Simulation summary

Formula & Case & Method & Remark & net Mo growth per cycle at 300 °C [atoms/nm²] & net Mo growth per cycle at 400 °C [atoms/nm²] \\
\hline
thermal atomic layer deposition of molybdenum on Mo(110) from alternating pulses of MoOCl$_4$ and AlH$_3$(N(CH$_3$)$_3$) & doses: 10 Pa for 2 s then 100 Pa for 10 s, with 5 s purges & a mean-field microkinetic model on rev-vdW-DF2 (worse than guessing on published processes) & this model missed its lab check; saturation is unsure, as dense layers rebuild the surface; by-products leave only because the model's crowding weakens their binding; the cycles deposit an excess of the co-reactant's metal, with solid Al2O3 favoured; the co-reactant alone keeps depositing its own metal & 0.00 & 0.00 \\